{"formula": "triclinic CuPuF6", "sg": "P-1, no. 2", "xc": "r²SCAN", "volume [A^3/atom]": 14.8}
{"formula": "AgVO3", "sg": "P21/m", "xc": "r²SCAN", "EFG tensor eigenvalue Vzz for Ag [×10²¹ V/m²]": 5.58, "EFG asymmetry (Ag)": 0.52, "EFG tensor eigenvalue Vzz for V [×10²¹ V/m²]": -1.52, "EFG asymmetry (V)": 0.40, "magnitude of CQ(V) [MHz]": 1.91, "maximum vanadium nuclear quadrupole resonance (NQR) frequency [MHz]": 0.402}
{"formula": "Cs3SrIn3I8", "sg": "R-3m", "xc": "r²SCAN+rVV10", "shortest Sr–I bond length [Å]": 3.29, "shortest In–I bond length [Å]": 3.48, "shortest Cs–I bond length [Å]": 3.78}
{"formula": "monoclinic Fe2TcBr8", "sg": "C2/m, no. 12", "xc": "r²SCAN+U+rVV10 shifted to the HSE06 gap", "theoretical blueshift of the absorption onset from the bandgap [eV]": 0.04, "photon energy hν at the 10 per micron onset of direct absorption [eV]": 1.78, "optical absorption coefficient for vertical transitions at a wavelength of 589 nm [per μm]": 2.1, "ideal PCE at 0.5 μm absorber thickness (direct transitions only) [%]": 26.4}
{"formula": "hexagonal SrCoGa3", "sg": "P63/mmc, no. 194", "xc": "r²SCAN", "EFG tensor eigenvalue Vzz for Co [×10²¹ V/m²]": 1.68, "EFG asymmetry (Co)": 0.00, "magnitude of CQ(Co) [MHz]": 17.1, "maximum cobalt nuclear quadrupole resonance (NQR) frequency [MHz]": 3.66}
{"formula": "tetragonal ordered Zr0.25Ti0.75Zn", "sg": "P4/mmm, no. 123", "xc": "r²SCAN", "remark": "metallic, and in good metals electrons carry most of the heat", "Pugh ratio (K/G)": 2.11, "longitudinal sound velocity vL [km s⁻¹]": 5.39, "shear wave velocity [km s⁻¹]": 2.91, "mean sound speed [km s⁻¹]": 3.24, "Debye temperature θD [K]": 383, "minimum lattice thermal conductivity κ_min [W/m-K]": 0.98}
{"formula": "tetragonal Sr2CaRh4As3", "sg": "P-4m2, no. 115", "xc": "r²SCAN", "Im ε_inter at ħω = 3 eV": 11, "Im ε_inter at ħω = 5 eV": 5.3}
{"formula": "Li3Fe3CrO8", "sg": "C2/m", "xc": "r²SCAN+U", "magnetization M [Bohr magnetons per atom]": 0.20}
{"formula": "orthorhombic BiOF", "sg": "Pnma, no. 62", "xc": "r²SCAN", "electron effective mass along the b axis [m_0]": 0.41, "electron effective mass along the c axis [m_0]": 0.65, "electron m* (∥ a) [m_0]": 2.7}
{"formula": "orthorhombic KEr2Cu3Se5", "sg": "Cmcm, no. 63", "xc": "r²SCAN shifted to the HSE06 gap", "refractive index for 589 nm light polarised parallel to the a-axis": 2.97, "nb(589 nm)": 2.97, "refractive index at 589 nm for light polarized along c": 3.17}
{"formula": "monoclinic Nb2Mo8Mn", "sg": "C2/m, no. 12", "xc": "r²SCAN", "Nb 4d contribution to N(EF) in states per eV per Nb atom": 0.48, "Mo 4d contribution to N(EF) in states per eV per Mo atom": 0.56, "Mn 3d contribution to N(EF) in states per eV per Mn atom": 0.75}
{"formula": "monoclinic Y2PtZn", "sg": "P21/m, no. 11", "xc": "r²SCAN", "EFG tensor eigenvalue Vzz for Zn [×10²¹ V/m²]": 6.44, "EFG asymmetry (Zn)": 0.03, "magnitude of CQ(Zn) [MHz]": 19.0, "maximum zinc nuclear quadrupole resonance (NQR) frequency [MHz]": 5.70}